Formula; Symmetry; Case; Functional; Remark; Surface formation energy [J/m^2]
(101) Sr₂CdWO₆ surface; P2₁/c; -; r²SCAN; perhaps lowered by a distortion; 1.13
AlW3N6; P63/mcm; (11-23) surface; r²SCAN; -; 1.17